First-principles data

Q: What does PBE give for CaMg₇Si₄ [P4̄3m, #215]?
A: The lowest zone-center optical phonon frequency (negative if imaginary) is 126.8 cm⁻¹.

Q: What does SevenNet-0+D3(BJ) (machine-learned potential) give for SnSiO4 [R-3m]?
A: The lowest zone-center optical phonon frequency (negative if imaginary) is -255.2 cm⁻¹.

Task: estimate the MACE-MPA-0 (machine-learned potential) result for Ga₅N₂P₃ [Imm2, #44].
Answer: lowest zone-center optical phonon frequency (negative if imaginary) 76.77 cm⁻¹

Q: What does PBEsol give for LiNO3 [R-3c] (+0.5% uniaxial strain along [11-20])?
A: The lowest zone-center optical phonon frequency (negative if imaginary) is 130.1 cm⁻¹, the relative permittivity εr (electronic contribution, averaged over directions) is 2.710 and the long-wavelength refractive index n∞ averaged over polarisation directions is 1.646.
In the lab, unstrained LiNO3 (R-3c) shows a refractive index of 1.735 (at 589 nm, in the basal plane).

Q: What does GFN1-xTB (tight binding) give for CuPt-ordered GaP₀.₅As₀.₅ (ε_biax = +1.5% in the (112̄0) plane, all other strains zero)?
A: The lowest zone-center optical phonon frequency (negative if imaginary) is 61.18 cm⁻¹.

Task: estimate the PBEsol result for ordered Ga₀.₅Al₀.₅Sb [P4̄m2, #115].
Answer: lowest zone-center optical phonon frequency (negative if imaginary) 56.07 cm⁻¹

Q: What does PBE give for ordered In₀.₅Al₀.₅N [R3m, #160]?
A: The lowest zone-center optical phonon frequency (negative if imaginary) is 140.8 cm⁻¹.

Task: estimate the PBEsol result for Cs2AgBiF6 [Fm-3m] (remark: doubtful).
Answer: lowest zone-center optical phonon frequency (negative if imaginary) 17.50 cm⁻¹

Task: estimate the MACE-MPA-0 (machine-learned potential) result for HfGeSi2S8 [P3m1].
Answer: lowest zone-center optical phonon frequency (negative if imaginary) -120.4 cm⁻¹

Task: estimate the SevenNet-l3i5 (machine-learned potential) result for La₂YAlO₆ [P3m1, #156].
Answer: lowest zone-center optical phonon frequency (negative if imaginary) -123.2 cm⁻¹

Q: What does PET-OMat-S (machine-learned potential) give for AlB₂ [P6/mmm, #191]?
A: The lowest zone-center optical phonon frequency (negative if imaginary) is 292.4 cm⁻¹.

Q: What does MACE-MPA-0 (machine-learned potential) give for TaMo₂CrN₄ [P6̄m2, #187]?
A: The lowest zone-center optical phonon frequency (negative if imaginary) is 93.29 cm⁻¹.

Q: What does PBEsol give for ZnSiN2 [R3m]?
A: The lowest zone-center optical phonon frequency (negative if imaginary) is 164.0 cm⁻¹.

Task: estimate the LDA result for Sb₂Se₂Te [R3̄m, #166] (biaxially strained by +2% in the (0001) plane).
Answer: lowest zone-center optical phonon frequency (negative if imaginary) 59.33 cm⁻¹

Q: What does PET-OMat-S (machine-learned potential) give for CdHgS2 [R3m]?
A: The lowest zone-center optical phonon frequency (negative if imaginary) is 32.69 cm⁻¹.

Task: estimate the PBE result for CaGa₂As₂ [R3̄m, #166].
Answer: lowest zone-center optical phonon frequency (negative if imaginary) 69.40 cm⁻¹

Task: estimate the MACE-MPA-0 (machine-learned potential) result for W₆PtAl [Pm3̄, #200].
Answer: lowest zone-center optical phonon frequency (negative if imaginary) 76.95 cm⁻¹

Q: What does MACE-MPA-0 (machine-learned potential) give for Ge2SSe [R-3m]?
A: The lowest zone-center optical phonon frequency (negative if imaginary) is -58.82 cm⁻¹.

Task: estimate the MACE-MPA-0 (machine-learned potential) result for As₂FeGaO₆ [R3, #146].
Answer: lowest zone-center optical phonon frequency (negative if imaginary) 48.15 cm⁻¹

Task: estimate the PET-OMat-S (machine-learned potential) result for PbZrO₃ [Amm2, #38] (uniaxial strain ∥ [010]: +1.5%).
Answer: lowest zone-center optical phonon frequency (negative if imaginary) -68.06 cm⁻¹

Task: estimate the PET-MAD-S 1.6 (machine-learned potential) result for SrRuN₂ [P4/nmm, #129].
Answer: lowest zone-center optical phonon frequency (negative if imaginary) 97.32 cm⁻¹

Task: estimate the MACE-MPA-0 (machine-learned potential) result for Au₂NiSn [Fm3̄m, #225].
Answer: lowest zone-center optical phonon frequency (negative if imaginary) 73.36 cm⁻¹

Task: estimate the PBE result for beta-cristobalite SiO₂ [I4̄2d, #122].
Answer: lowest zone-center optical phonon frequency (negative if imaginary) 123.3 cm⁻¹, relative permittivity εr (electronic contribution, averaged over directions) 2.199, long-wavelength refractive index n∞ averaged over polarisation directions 1.483 and Δn (ne − no) 0.000
Measurements on SiO2 (quartz (amethyst), P3121) find a size of the birefringence of 0.009 (single crystal). Measurements on SiO2 (quartz, P3121) find a refractive index of 1.553 (at 589.3 nm, 293 K). Measurements on SiO2 (α-quartz, P3121) find an electronic permittivity of 2.4.

Task: estimate the PET-MAD-S 1.6 (machine-learned potential) result for B20 RuSi.
Answer: lowest zone-center optical phonon frequency (negative if imaginary) 137.8 cm⁻¹

Q: What does SevenNet-l3i5+D3(BJ) (machine-learned potential) give for ordered In₀.₅Al₁.₅O₃ [R3, #146]?
A: The lowest zone-center optical phonon frequency (negative if imaginary) is 181.4 cm⁻¹.

Task: estimate the MACE-MPA-0 (machine-learned potential) result for In₂Ga₂AsSb₃ [R3m, #160].
Answer: lowest zone-center optical phonon frequency (negative if imaginary) 31.51 cm⁻¹

Task: estimate the MACE-MPA-0 (machine-learned potential) result for Co₃Ag [Pmmm, #47].
Answer: lowest zone-center optical phonon frequency (negative if imaginary) 108.4 cm⁻¹

Task: estimate the r2SCAN result for In2GaP3 [I-4m2].
Answer: lowest zone-center optical phonon frequency (negative if imaginary) 66.93 cm⁻¹

Task: estimate the LDA result for MoSSe [P6₃mc, #186] (uniaxial strain ∥ [11̄00]: -0.8%).
Answer: lowest zone-center optical phonon frequency (negative if imaginary) 31.83 cm⁻¹

Task: estimate the SevenNet-l3i5 (machine-learned potential) result for anatase TiO2 [I41/amd].
Answer: lowest zone-center optical phonon frequency (negative if imaginary) 102.7 cm⁻¹

Q: What does r2SCAN give for LaIrSi3 [I4mm] (-2.25% biaxial strain in the (110) plane, other dimensions held)?
A: The lowest zone-center optical phonon frequency (negative if imaginary) is 119.1 cm⁻¹.

Q: What does PBE give for CsBa₂AsBr₂ [P6̄m2, #187] (ε_biax = +1.5% in the (0001) plane, all other strains zero)?
A: The lowest zone-center optical phonon frequency (negative if imaginary) is 25.54 cm⁻¹.